First-principles data

| formula | space group | method | result |
|---|---|---|---|
| Ni8Sn2Sb | Immm | r2SCAN | electron occupation of the 5s subshell per antimony atom 1.6; Sb 5s-band center vs. EF (occupied states) -11.17 eV; electron occupation of the 5p subshell per antimony atom 3.6; Sb 5p-band center vs. EF (occupied states) -5.30 eV |
| Gd1 O4 Pd2 | No. 88 | r2SCAN | electron occupation of the 2p subshell per oxygen atom 4.9; O 2p-band center vs. EF (occupied states) -3.30 eV |